formula, symmetry, system, functional, remark, B_0 [GPa]
Ni4Pt3Fe4Mn, "Pmmm, #47", -, PBEsol, -, 204
AsNO, I212121, on the lattice of PNO, PBEsol, -, 72
CuNiSr2As2, "P-6m2, #187", -, MACE-MPA-0 (machine-learned potential), -, 60
FeRuLa2Si4, "Amm2, #38", -, PET-OMat-S (machine-learned potential), -, 105
GaLaCaSi, "Amm2, #38", -, HSE06, -, 56
dinickel germanide (Ni2Ge), "P-62m, #189", -, MACE-MPA-0 (machine-learned potential), doubtful: it relaxed to a cell whose proportions differ from the given one's by over 8%, 175
Pt3Ta4, "P6/mmm, #191", -, EAM (force field), -, 183
Cd3SSeTe, "Imm2, #44", -, BLYP+D3(BJ), -, 51
HfSeH2, "R3m, #160", -, PBEsol, -, 115
Sn2Hg2SeTe3, Cmmm, -, PET-OMAD-S (machine-learned potential), -, 49
Ga2Pd9Hf, "P4/mmm, #123", -, r²SCAN, -, 179
ordered AgZnAl0.5Ga0.5S3, "P1, #1", -, PBEsol, -, 74
GaIr2Sc, "Fm-3m, #225", -, PET-MAD-S 1.6 (machine-learned potential), -, 200
Y3Co2Zn, P4/mmm, -, r²SCAN, -, 69
Ni2NbMg, "Fm-3m, #225", -, HSE06, -, 158
OsCrNb4B4, "P4/m, #83", -, HSE06, -, 300